{"formula": "Au3PS4", "sg": "I-42m", "xc": "DFT (r2SCAN)", "D(E) averaged from about 0.2 eV below to about 0.2 eV above E_F [states/eV per atom]": 0.034}
{"formula": "Al2 Ga1 N4 Sc1", "sg": "R3m", "case": "(0001)-plane biaxial strain: +2.25%", "xc": "DFT (LDA)", "total energy per atom referenced to zero strain [meV/atom]": 13.83, "mean in-plane stress σ_∥ (positive = tensile) [GPa]": 8.512}
{"formula": "Al1 H3 Na3 Sb3 Sc2", "sg": "R3", "xc": "PET-MAD-S 1.6+D3(BJ) (machine-learned potential)", "remark": "doubtful: the cell is unstable against strain in DFT", "incompressibility [GPa]": 40}
{"formula": "Al1 La1 Li2 O4", "sg": "I-42m", "case": "(110) biaxial strain, ε_∥ = +2.4%, ε_⊥ = 0", "xc": "DFT (PBEsol)", "total energy per atom referenced to zero strain [meV/atom]": 9.642, "mean in-plane stress σ_∥ (positive = tensile) [GPa]": 5.449}
{"formula": "C6 Si5 Sn1", "sg": "P3m1", "case": "(0001)-plane biaxial strain: -0.8%", "xc": "DFT (r2SCAN)", "(0001) out-of-plane strain [%]": 0.168}
{"formula": "Si", "sg": "P21/m", "case": "under 4 GPa", "measured": "Si (Fd-3m) at ambient pressure: density = 2.3 g/cm³ (bulk)", "xc": "DFT (r2SCAN)", "unit cell dimension a [Å]": 6.060, "cell parameter along the b axis [Å]": 3.794, "cell length c [Å]": 8.955, "density [g/cm^3]": 2.349, "mean NN distance [Å]": 2.306, "shortest bond length from Si to its first coordination sphere [Å]": 2.258}
{"formula": "Al3 Pd1 Sr1", "sg": "Fmm2", "xc": "DFT (PBEsol)", "calculated band gap E_g [eV]": 0.0}
{"formula": "Cd4 S1 Se3", "sg": "Pmmm", "xc": "DFT (PBEsol)", "density [g/cm^3]": 6.898, "mean NN distance [Å]": 2.759, "unit cell dimension a [Å]": 3.933, "cell parameter along the b axis [Å]": 5.580, "cell length c [Å]": 7.883, "mean distance d_avg of the 6 nearest atoms from the Cd site [Å]": 2.786}
{"formula": "Cu3 Hf2 Rh1", "sg": "P4mm", "case": "under 16 GPa", "xc": "hybrid DFT (HSE06)", "D(E) averaged from about 0.2 eV below to about 0.2 eV above E_F [states/eV per atom]": 0.373}
{"formula": "Cs2 F6 Li3 Na1", "sg": "C2", "xc": "r²SCAN+D3(BJ)-ATM", "maximum phonon frequency at Γ (simulation cell) [cm-1]": 539.4}
{"formula": "Fe1 Ta5", "sg": "P4/mmm", "case": "(100)-plane biaxial strain: +1.2%", "xc": "DFT (PBEsol)", "D(E) averaged from about 0.2 eV below to about 0.2 eV above E_F [states/eV per atom]": 0.833, "DOS spin polarization near E_F [%]": 6.08, "largest atomic spin magnetic moment [μ_B]": 0.837, "total energy per atom referenced to zero strain [meV/atom]": 4.184, "mean in-plane stress σ_∥ (positive = tensile) [GPa]": 3.224}
{"formula": "Ta3C2Si", "sg": "P63/mmc", "xc": "DFT (PBEsol)", "phonon resistivity ρ_ph perpendicular to c at room temperature [uOhm cm]": 40.71, "phonon resistivity ρ_ph parallel to c at room temperature [uOhm cm]": 33.88, "electron-phonon interaction constant lambda": 0.772, "electron mean free path (EMFP) at room temperature [nm]": 3.380}
{"formula": "Cu3 Li1 Te4 Ti1", "sg": "P-43m", "xc": "HSEsol+SOC", "calculated minimum direct band gap [eV]": 2.088, "arithmetic mean of the Voigt and Reuss shear moduli [GPa]": 15.73, "E_Hill [GPa]": 41.88, "elastic constant C11 [GPa]": 64.14, "elastic constant C12 [GPa]": 29.97, "elastic constant C44 [GPa]": 14.88}
{"formula": "Au3 Rb1 Si1", "sg": "R3m", "xc": "DFT (r2SCAN)", "atomic volume [Å^3/atom]": 23}
{"formula": "Co2 Mo1", "sg": "Cmcm", "case": "under 20 GPa", "xc": "MACE-MPA-0 (machine-learned potential)", "remark": "without LO-TO splitting", "top zone-centre optical mode [cm-1]": 280}
{"formula": "N1 Sc2", "sg": "P63mc", "case": "(11-20)-plane biaxial strain: +1.2%", "xc": "DFT (r2SCAN)", "remark": "without LO-TO splitting", "top zone-centre optical mode [cm-1]": 458}